Simulation summary

According to HSE06, InSbSn (P6_3mc, #186) has a cell volume per atom of 29.8 Å3/atom. At the PBEsol level, ordered MgS0.2Se0.8 (Immm, #71) shows a cell volume per atom of 19.6 Å3/atom. According to PBEsol, CCs2N2 (C2/m, #12) has a mh* (harmonic average over directions) of 1.737 m_e. At the PET-OMAD-S (machine-learned potential) level, Pt3Pd2Cu (P-3m1) shows a bulk modulus K of 227 GPa.